formula & symmetry & theory & result \\
\hline
orthorhombic TlAuSe$_{2}$ & No. 47 & DFT (r2SCAN) & density 8.10 g/cm³; energy above competing phases 33 meV/atom; cohesive energy 2.88 eV/atom; states at Fermi level 0.11 per eV per atom \\
tetragonal LiCa$_{2}$FeN$_{2}$ & No. 132 & DFT (r2SCAN) & spin polarisation of a current along its best direction 0.0 %; largest altermagnetic splitting 0.00 eV; mean altermagnetic splitting 0.000 eV; lead of the best altermagnetic order over the best other -20.0 meV per magnetic atom \\
monoclinic La$_{3}$Re$_{2}$O$_{10}$ & No. 12 & DFT (r2SCAN) & magnetic moment 0.00 μB/atom \\
thortveitite-type Sc$_{2}$Si$_{2}$O$_{7}$ & - & hybrid DFT (HSE06) & magnetic moment 0.00 μB/atom \\